Calculated properties

Crystal  Space group  Case  Theory  Result
Ga4Cu2AgIr  P3m1  -  SCAN  density of states within about 0.2 eV of the Fermi level 0.215 states/eV per atom
CdLi4N2  C2/m  under biaxial strain of +2.4% in the (0001) plane, other dimensions fixed  GGA-PBEsol  hole mass (harmonic mean over directions) 1.158 m_e; median energy of the optical transitions 3.664 eV; energy relative to the unstrained cell 4.585 meV/atom; mean in-plane stress, positive in tension 3.100 GPa